First-principles data

CrRuAs2 in Pmc2_1, no. 26 by DFT-PBEsol => maximum local spin moment 2.091 μ_B
TiVO4 in Cmmm, no. 65 by LDA+U => maximum local spin moment 1.016 μ_B
MoReTe4 in P-6m2, at 1.5 GPa by HSEsol => maximum local spin moment 0.922 μ_B
FeNbO4 in Cmmm, spins alternating (010) planes by DFT-PBEsol => maximum local spin moment 3.874 μ_B, total energy with respect to the ferromagnetically initialised solution -28.62 meV per Fe atom
Rb2LiMoF6 in Fm-3m, no. 225, on the lattice of Cs2LiMoF6 by DFT-PBE => maximum local spin moment 1.692 μ_B
KCr7O12 in R-3 by PBE+U => maximum local spin moment 3.040 μ_B
FeTaF6 in P4_2/mcm, no. 132 by DFT-r2SCAN => maximum local spin moment 3.620 μ_B
Li2MnO2F in Cc, -1% biaxial strain in the (001) plane by DFT-r2SCAN => maximum local spin moment 3.327 μ_B